Computed values

| Formula | Symmetry | System | Method | Remark | Result |
|---|---|---|---|---|---|
| In-Ga-O in the amorphous phase (In:Ga at. ratio 2:1) | - | O atom (bonded to 3 In and 1 Ga at 1.86 to 2.39 Å), melt-quench model no. 8, without defects | LAK on r2SCAN geometries | such values missed their lab check; a learned potential made the glass | ¹⁷O QCC (C_Q) 3.54 MHz |
| β-Ga2O3 | C2/m | As on Ga's site, on the Ga site with 4 O neighbours at a mean 1.84 Å, net spin 0 μB at charge +2 and 1 μB at charge +1 | HISS | one charge is never the lowest (negative U); from an extrapolated curve; such values missed their lab check | reorganisation energy λ for q = +1, starting at the q = +2 equilibrium geometry 2.31 eV; S$_{HR}$ in charge state +1, from the geometry of charge state +2 47 |
| reaction Ni(iPr-dad)2* → Ni(iPr-dad)* + iPr-dad* on Ni/Si-terminated NiSi(111) precovered with 2.6 H per nm² | - | 1.54 nm² cell, iPr-dad: 1,4-diisopropyl-1,4-diazabutadiene | rev-vdW-DF2 | this method missed its lab check on clean surfaces' barriers; the layer rearranges into a higher form than its reference, and a lower one may exist; any barrier to entering the layer is left out; DFT didn't follow the whole path; the saddle is mainly another motion than the bond's breaking | E$_{a}$,app (from the gas-phase reactant) -0.37 eV |
| periclase (magnesia) | - | gold atom occupying a magnesium lattice site ($\mathrm{Au_{Mg}}$), charge 0, spin 1/2, about D4h symmetry, nucleus: Au with 6 O at 2.19 to 2.37 Å, part of the defect and with the most spin | r2SCAN on HSE06 geometries | transition-metal guests' couplings missed their lab check; the orbital term is left out, and may be large | isotropic part of the ¹⁹⁷Au hyperfine tensor -174 MHz; b(¹⁹⁷Au) (A$_{∥}$ = A$_{iso}$ + 2b) -23.6 MHz |
| hydroxyl-covered hexagonal La$_{2}$O$_{3}$(0001) bearing 10.0 OH groups per square nanometer | - | Al atom (in C2H6AlO; bonded to O and C, and to 2 O of the surface) of the adsorbed product of the step O-AlEt2* + H2O → O-AlEt(OH)* + C2H6 (earlier: AlEt3 monomer binds at O-H and loses Et as C2H6), adsorbed at an areal density of 0.83/nm² | r2SCAN ΔSCF on r2SCAN+rVV10 geometries | its lab check passed, but had no case like this; one of several forms of this termination; the surface is metastable, as it has a lower form; its calibration, in a metal, may not carry over; the product may have lower forms; a little less sure, as it converged slowly | BE(Al 2p3/2) relative to E$_{vac}$ of the surface prior to adsorption (single-line experimental calibration) 76.93 eV |
| cubic titanium monocarbide | - | niobium atom occupying a titanium lattice site ($\mathrm{Nb_{Ti}}$) | DFT-PBEsol | not checked against measurements | change in defect formation energy at -1.5% volumetric strain under hydrostatic deformation 64 meV; change in defect formation energy at +1.5% volumetric strain under hydrostatic deformation -60 meV; change in defect formation energy at -2% biaxial strain in the (001) plane 152 meV; change in defect formation energy at +2% biaxial strain in the (001) plane -106 meV; formation energy change ΔE$_{form}$ (uniaxial stress ∥ [100], -1% strain) 29 meV; formation energy change ΔE$_{form}$ (uniaxial stress ∥ [100], +1% strain) -24 meV |
| h-BN-like ZnO with 8.33% Al and 4.17% compensating vacancies on the cation sublattice, constrained to be planar | - | no applied stress, one SQS realization with cell contents Zn$_{42}$Al$_{4}$O$_{48}$ | r2SCAN+rVV10 | not checked against measurements | total energy relative to the wurtzite structure 82.2 meV per formula unit |
| a bilayer of GaSe-type Ga2SSe (S-Ga-Ga-Se from the bottom) on GaS in AbbA BccB stacking | - | sites lettered from the bottom, anions in capitals, strained to a common lattice | DFT (LDA) | not checked against measurements | interlayer spacing d (between the facing atomic planes) 2.995 Å; electrostatic potential jump from the vacuum below to the vacuum above 190.3 mV; interlayer C-mode frequency (rigid-layer approximation) 16.6 cm^-1; interlayer breathing frequency ω$_{LB}$ in the rigid-layer model 28.6 cm^-1 |
| adlayer of CN on Al-terminated D023-ZrAl$_{3}$(110) | - | supercell area of 1.47 nm² | rev-vdW-DF2 | the surface itself rearranges | work function of the adsorbate-covered surface at 4.1 per nm² 4.65 eV; work function of the adsorbate-covered surface at 6.8 per nm² 4.63 eV; work function of the adsorbate-covered surface at 8.2 per nm² 4.71 eV |
| zinc-blende GaAs | F-43m | vanadium (V, which isn't a vacancy) on Ga's site, in its lowest form at each charge | DFT-r2SCAN | one charge would lose its carrier to a band | acceptor ionization energy (0/1−) 1.16 eV; pressure coefficient of the (0/-1) transition level relative to the valence band maximum 13 meV/GPa; pressure coefficient of the depth of the (0/-1) charge transition level below the conduction band edge 98 meV/GPa |
| gaseous SnCl2(OMe2) | - | name: dichloro(dimethyl ether)tin | G0W0@ωB97X-D3(BJ)//ωB97X-D3(BJ) | not checked against measurements | ionization energy of occupied level 2, counted from the highest, degenerate levels grouped 10.7 eV; ionization energy of occupied level 3, counted from the highest, degenerate levels grouped 10.9 eV; ionization energy of occupied level 4, counted from the highest, degenerate levels grouped 11.2 eV; ionization energy of occupied level 5, counted from the highest, degenerate levels grouped 11.5 eV; ionization energy of occupied level 6, counted from the highest, degenerate levels grouped 11.9 eV; ionization energy of occupied level 7, counted from the highest, degenerate levels grouped 12.3 eV |
| hydrogen-free silicon oxycarbide glass with 9 atomic percent carbon (simulated as Si$_{42}$C$_{10}$O$_{64}$) | - | reaction Si-O + CH3OH → Si-OCH3 + H-O of one molecule with one Si-O bond, for the bond that gave the lowest TS in the search | rev-vdW-DF2 on r2SCAN+rVV10 geometries | barely checked against measurements; the glass is a bond-switching model; probably about 0.2 eV too low, to judge by coupled cluster on molecules; includes the molecule's move from another atom, where it may react more easily | activation energy relative to the molecule's lowest-energy state next to the bond 0.71 eV |
| inward diffusion of H at the Co/Si-terminated CoSi2(110) surface | - | the most weakly bound atom of an adsorbed layer of 9.9 H atoms/nm² (8 per cell), with the others left on the surface, from its most stable site up to 2.15 Å deep to that 2.15 to 4.3 Å deep, no tunneling | rev-vdW-DF2 + harmonic transition-state theory | not checked against measurements | log10 k (k in s⁻¹) at 200 °C 10.0; log10 k (k in s⁻¹) at 300 °C 10.6; log10 k (k in s⁻¹) at 400 °C 10.9 |
| tetragonal germania | - | barium atom occupying a germanium lattice site ($\mathrm{Ba_{Ge}}$) | DFT-HSE06 | - | FWHM at room temperature of the luminescence from hole capture by a centre of charge -2 0.60 eV |
| amorphous In-Ga oxide (In:Ga = 1:1) | - | Ga atom (bonded to 4 O; 3.22 Å from the defect) at interstitial H (charge -1; as H on metal; nearest metals In at 1.8 Å, In at 2.2 Å, In at 2.5 Å, Ga at 3.0 Å and Ga at 3.2 Å) | LAK on r2SCAN geometries | such values missed their lab check; a learned potential made the glass; usually not the lowest form at this charge; the sign means little, as η is near 1 | C_Q (e²qQ/h) of ⁷¹Ga 14.0 MHz |
| amorphous Ga-Zn oxide (Ga:Zn = 1:5) | - | O atom (bonded to 1 Ga and 2 Zn; 2.75 Å from the defect) at an O vacancy holding one H (charge -1; as H on metal; the missing O was bonded to 4 Zn; nearest metals Zn at 1.6 Å, Zn at 1.7 Å, Zn at 1.7 Å, Zn at 2.2 Å and Zn at 3.5 Å) | DFT-r2SCAN | such values missed their lab check; a learned potential made the glass; metals trap two of the electrons, and in HSE06 such forms are almost never as stable as charge +1; the sign means little, as η is near 1 | ¹⁷O QCC (C_Q) -4.88 MHz; quadrupolar asymmetry 0.96 |
| otherwise H-terminated Si(001)-2×1 | - | band of the wag of GeH2 bonded to two Ge (mixed with the bend of SiH bonded to Ge and two Si; one mode per cell) at the reacting site after the step Ge2H6(g) → Ge2H5* + H* (at the two atoms of one dimer (bare Si and bare Ge)), 2.4 nm² surface cell | r2SCAN+rVV10 | not checked against measurements; the product may have lower forms | out-of-plane IR intensity per cell 32 km/mol |
| POF$_{3}$ adsorbed on the Pt (111) facet | - | - | detailed balance with unit sticking on rev-vdW-DF2 | this method missed its lab check on binding energies | log10 of the desorption rate constant in s⁻¹ at 200 °C 12.8; log10 of the desorption rate constant in s⁻¹ at 300 °C 13.1; log10 of the desorption rate constant in s⁻¹ at 400 °C 13.3 |
| Ge(111):H with one H on every top-layer Ge atom, plus 3.2 adsorbed H per nm² | - | 1.25 nm² supercell | r2SCAN+rVV10 | a rebuilt layer, which a real surface needn't reach; from a provisional projection | ICOHP_avg,before of retained Ge–Ge back bonds for surface Ge that ends up bonded to 1 added H -5.30 eV; ICOHP_avg,after of retained Ge–Ge back bonds for surface Ge coordinated by 1 added H -5.41 eV |
| amorphous Ga-Zn oxide (Ga:Zn = 1:2) | - | O atom (neighbours Ga at 1.85 Å (which has 4 O), Zn at 2.07 Å (5 O), Zn at 2.09 Å (4 O), Zn at 2.31 Å (5 O)), defect-free, quenched sample 3, 1 eV broadening, energy scale calibrated to ZnO's measured peak | r2SCAN with a full core hole | such values missed their lab check; a learned potential made the glass | O K-edge XANES onset energy at σ = 0.25 Mb 531.94 eV; center of gravity of the O K-edge absorption from 528 to 548 eV 538.20 eV; location of the 1st of 2 maxima in the O K-edge absorption cross-section 533.5 eV; O K-edge NEXAFS peak energy (2nd peak out of 2) 541.5 eV |
| In-Zn-O in the amorphous phase (In:Zn at. ratio 1:2) | - | Zn atom (bonded to 4 O at 1.92 to 2.04 Å) (the higher in coupling of 2 such), melt-quench model no. 7, without defects | r2SCAN with semicore states | such values missed their lab check; a learned potential made the glass | ⁶⁷Zn quadrupole coupling C_Q (eQV_zz/h) 15.3 MHz |
| homogeneous gas-phase protolytic reaction between Al(C$_{2}$H$_{5}$)F$_{2}$ and HF producing AlF$_{3}$ and C$_{2}$H$_{6}$ | - | - | ωB97X-D3(BJ) | - | reaction entropy ΔS$_{r}$ (298 K, 1 bar) -12.0 J/(mol K); ΣZPE(products) − ΣZPE(reactants) 8.3 kJ/mol |
| amorphous In-Ga-Zn oxide (In:Ga:Zn = 2:1:3) | - | O atom (bonded to 1 In and 3 Zn; 2.85 Å from the defect) at an O vacancy (charge 0; the missing O was bonded to 1 In, 1 Ga and 2 Zn; nearest metals Zn at 1.6 Å, Zn at 1.6 Å, In at 2.0 Å, Ga at 2.3 Å and Zn at 3.3 Å) | HSE06 on r2SCAN geometries | such values missed their lab check; a learned potential made the glass | ¹⁷O QCC (C_Q) 1.49 MHz |
| In-Zn-O in the amorphous phase (In:Zn at. ratio 5:1) | - | In atom (neighbours O at 2.07, 2.13, 2.18 and 2.19 Å; H at 1.86 Å; nearest metal In at 3.18 Å; 1.86 Å from the defect) at an O vacancy holding two H (charge +2; as one H on metal and a hydroxyl; the missing O was bonded to 3 In; nearest metals In at 2.0 Å, In at 2.1 Å, In at 2.3 Å, Zn at 3.4 Å and In at 3.6 Å) | r2SCAN ΔSCF | not checked against measurements; a learned potential made the glass; without the cell's charged background, about 0.2 eV higher per unit of positive charge | XPS chemical shift ΔE$_{b}$ of the In 3d level relative to its mean in the defect-free film 0.52 eV |